{"compound": "surface reaction HCOOH* → HCOO* + H* over Ru(0001) at a Me-amd coverage of 3.1 per nm²", "system": "1.59 nm² cell, Me-amd: N,N'-dimethylacetamidinate", "method": "harmonic transition-state theory on rev-vdW-DF2", "remark": "this method missed its lab check on clean surfaces' barriers; any barrier to entering the layer is left out", "log10 γ (reaction probability per gas-phase collision with the surface, no blocking by the layer, 300 °C)": -0.2}